Formula; Symmetry; Case; Method; Remark; Result
the reaction NiCp(NO)(g) + 2/3 Si3H8(g) → NiSi2(s) + CpH(g) + 13/6 H2(g) + NO(g); -; -; r2SCAN+rVV10//rev-vdW-DF2; this method missed its lab check, putting depositions too far uphill; "E_elec(products) − E_elec(reactants) -0.73 eV; reaction Gibbs energy at 200 °C with all gaseous species at partial pressures of 1 bar -2.14 eV; reaction Gibbs energy at 300 °C with all gaseous species at partial pressures of 1 bar -2.41 eV; reaction Gibbs energy at 400 °C with all gaseous species at partial pressures of 1 bar -2.69 eV"
amorphous multicomponent oxide with In, Ga and Zn cations in a mole ratio of 4:1:1; -; "In atom (with a share of the trapped electrons; neighbours O at 2.16, 2.22, 2.25, 2.27 and 2.61 Å; nearest metal In at 2.73 Å; 5.83 Å from the defect) at an O vacancy holding one H (charge -1; as H on metal; the missing O was bonded to 3 In and 1 Zn; nearest metals Zn at 1.6 Å, In at 2.1 Å, In at 2.2 Å, In at 3.6 Å and In at 3.7 Å)"; r2SCAN ΔSCF; "not checked against measurements; a learned potential made the glass; it may ionize in a larger cell; metals trap two of the electrons, and in HSE06 such forms are almost never as stable as charge +1; includes a lasting rearrangement of the glass; without the cell's charged background, about 0.2 eV higher per unit of positive charge"; core-electron binding energy shift ΔCEBE of In 3d from the In mean in the defect-free film -0.15 eV
Si(001)-(2×1), otherwise clean, 1 subsurface Ge atom under the site; -; "reaction BH2* → BH* + H* (decomposition of an adsorbed fragment; the group's H moves to a surface Si atom that is three or more bonds from its site, and its B atom bonds to a surface Si atom that is two bonds from its site) at the two atoms of one dimer (Si-BH2 and Si-H), 2.36 nm² cell"; r2SCAN+rVV10; "a structure isn't fully relaxed; the surface rearranged as it relaxed"; "TS distance between the H and Si atoms that become bonded 1.68 Å; TS distance between the B and Si atoms that become bonded 3.62 Å; d(B–H) at the TS (bond cleaved) 1.90 Å; minimum possible magnitude of the imaginary frequency at the saddle point 790 cm-1"
gaseous IrCp(CO)(OH2); -; name: aqua(carbonyl)(cyclopentadienyl)iridium; ωB97X-D3(BJ); -; "center-to-ligand d_min(Ir–C) 1.826 Å; max. central atom-ligand distance d(Ir-C) 2.306 Å; r(Ir-O) (center to ligand) 2.199 Å; angle between the Ir–C bond and the Ir–Cp centroid vector 139 degrees; C-Ir-O bond angle 91 degrees; cyclopentadienyl–iridium–oxygen angle 130 degrees"
W; Im-3m, No. 229; substitutional Si (SiW); optB86b-vdW on r2SCAN geometries; not checked against measurements; heat of solution of Si from bulk silicon 0.43 eV
clean m-ZrO₂(-111); -; "surface Zr atom (bonded to 6 O, and to O of the adsorbate; 1.4 Å below the adsorbate-free surface's top heavy atom; one of 3 alike) beside intact adsorbed Mo(CO)6, coverage 0.75 per nm²"; PBEsol ΔSCF on r2SCAN+rVV10 geometries; "its lab check passed, but had no case like this; less sure, as electrons probably drifted into a level that the hole pulls down; less sure for a transition metal in a compound"; Zr 3d5/2 binding energy shift relative to the substrate peak 0.01 eV
(Zn, Hf)-codoped w-Al₀.₇₅Sc₀.₂₅N with Zn on 4.17% and Hf on 4.17% of cation sites; -; stress-free, one quasi-random Al32Sc12Hf2Zn2N48 cell, single domain; r2SCAN+rVV10; this method missed its lab check; "piezoelectric charge coefficient (d33) 17.5 pm/V; piezoelectric charge coefficient (d31) -6.5 pm/V; piezoelectric charge coefficient (d15) -2.9 pm/V; thin-film piezoelectric coefficient d33,f along c, substrate-clamped 10.10 pm/V"
supported Sb_4 cluster on bare m-HfO₂(-111); -; lowest heaped or upright form; r2SCAN+rVV10; -; "smallest Sb-Sb separation within the cluster 2.81 Å; d_min to surface O 2.95 Å; net Bader charge of the cluster 0.11 e; cluster-projected net spin moment, Hirshfeld scheme 0.0 Bohr magnetons; cluster–support adhesion energy, E_adh (gas-phase cluster fixed in the adsorbed geometry as reference, positive for binding) 1.03 eV"
SiBr₂ adsorbed on the Si-terminated C54 TiSi₂(111) surface; -; -; RPBE//rev-vdW-DF2; "the same calculation in rev-vdW-DF2 missed its lab check; some starts fell apart, so it may be short-lived"; "adsorption energy, with more negative values meaning stronger binding -1.27 eV; formation energy taking HBr(g), SiH₄(g) and H₂(g) as reference states -1.40 eV"
SiOCH, modeled as methylated amorphous SiO₂ with 2.8 Si-CH₃ and 1.4 OH per nm²; -; N,N-dimethylaniline adsorbed, 1.45 nm² cell, gas at 10 Pa; transition-state theory on HSE06-D3(BJ)//r2SCAN+rVV10; "not checked against measurements; one patch of a glass that a learned potential made; the slab may have a lower form"; log10(θ) at adsorption-desorption equilibrium for the intact molecule, 250 °C, reactions ignored -5.5
atomic H on O-precovered Ru(0001) (11.8 O/nm²); -; 1.02 nm² cell; r2SCAN+rVV10//rev-vdW-DF2; the same calculation in rev-vdW-DF2 missed its lab check on clean surfaces; "formation energy relative to H₂(g) -0.25 eV; adsorption energy penalty vs. the clean surface (positive = weaker binding) 0.48 eV"
C11b MoSi2(110) / 2 atomic planes of rock-salt TiN(001) / C11b MoSi2(110) junction; -; listed from the bottom up, matched at 6:12:6 surface cells, strained by up to 2.5%, each crystal's close-packed rows turned from the last one's by 3° then 3°; PBEsol + Landauer transport; "the same calculation in r2SCAN missed its lab check on sharp joins of pure metals; an idealized interface; sensitive to the cell, as the crystal has few channels"; "Sharvin-corrected specific resistance 7.67 fΩ m²; mean electron reflection probability 47.6 %; Landauer conductance per unit area 0.06198 ×10¹⁵ S/m²"